{"formula": "Al₂PSb", "sg": "#115", "case": "pressurized to 4 GPa", "xc": "PBEsol", "lowest optical phonon at the zone centre (negative if imaginary) [cm⁻¹]": 75.84, "mean lattice thermal conductivity at 300 K [W/(m K)]": 27.37, "lattice thermal conductivity across the c axis at 300 K [W/(m K)]": 30.37, "lattice thermal conductivity along the c axis at 300 K [W/(m K)]": 21.35, "mean lattice thermal conductivity at 300 K with a single isotope of each element [W/(m K)]": 27.79}
{"formula": "AlB2-type yttrium diboride", "xc": "PBEsol", "remark": "without LO-TO splitting", "highest zone-center phonon [cm-1]": 624}